First-principles data

Formula, Case, Method, Remark, Effective vibrational energy ħΩ of the charge 0 state along the 0/-1 configuration coordinate [meV], "S (q = -1, from the q = 0 geometry)", Effective vibrational energy ħΩ of the charge -1 state along the 0/-1 configuration coordinate [meV], Full width at half maximum of the emission band at 0 K for electron capture at charge 0 [eV]
monoclinic HfO₂, "Na incorporated on the Hf sublattice, total magnetic moment 1 μB for q = 0 and 0 μB for q = -1, metastable configuration at q = -1", DFT (r2SCAN), one vibration describes it poorly; such values missed their lab check, 19, 44, 32, 0.47